Computed values

Sc4SeS3 in P63/mmc, neutral sulfur-site vacancy (site 2 of 2), 48-atom cell, from the pure elements by r2SCAN => formation energy 4.69 eV
MgSc2HfO6 in R3, neutral scandium-site vacancy (site 1 of 2), 40-atom cell by HSE06 => calculated widest gap near the Fermi level 3.783 eV, calculated gap between filled and empty levels 2.133 eV, net spin moment of the cell 3 μB, largest spin moment on one atom 0.639 μB
LaHfSbO6 in P312, (11-20) surface, 10.8 Å film by HSEsol => ionization energy 7.89 eV
zinc aluminum selenide in I41/amd, tellurium incorporated on the selenium sublattice, 1 in 32 by HSE06 (remark: doubtful: it includes the strain energy of another functional's geometry) => substitution energy 0.99 eV
Cd2Zn3Se5 in R3m by HSE06 => volume 25.4 Å³ per atom
TaPd5Al in P4/mmm, neutral palladium-site vacancy (12-fold site), 28-atom cell by MS1 => density of states within about 0.4 eV of the Fermi level 0.353 states/eV per atom
BaZn2Bi2 in I4/mmm by optB88-vdW (remark: doubtful: it includes the strain energy of another functional's geometry) => formation energy -0.44 eV per atom
Zn5STe4 in Imm2, (100) surface, 8.4 Å film by r2SCAN => ionization energy 5.61 eV
Zr3AgZn2 in P4/mmm, Nb substituting for Zr (13-fold site), 1 in 12 by PBEsol => substitution energy 0.63 eV
NaLiAu2Br4 in P2/m by LDA => electron effective mass 0.40 electron masses
SnGeSe2 in P21/m, two-dimensional structure, 1 layer by HSE06 => ionization energy 4.87 eV
Ta6CrRu in I4/mmm, Mn substituting for Ru, 1 in 4 by HSE06 (remark: doubtful: it includes the strain energy of another functional's geometry) => substitution energy 2.67 eV
HfNbTi3C5 in R3m by r2SCAN+rVV10 => density of states within about 0.4 eV of the Fermi level 0.206 states/eV per atom
ScCu9Ga2 in R-3m, aluminum incorporated on the gallium sublattice, 1 in 8 by r2SCAN => substitution energy -0.40 eV
Ru4Pt3 in I4/mmm, neutral platinum-on-ruthenium antisite defect (site 2 of 2), 35-atom cell, Ru-rich by PET-OMat-S (machine-learned potential) => formation energy -0.01 eV
Zr5NiSb3 in P63/mcm, cobalt incorporated on the nickel sublattice, 16.7% Co by r2SCAN => lattice constant a 8.616 Å, lattice constant c 5.782 Å, mean distance from the doped site to its 8 nearest neighbours 2.664 Å, change in volume per atom -0.011 %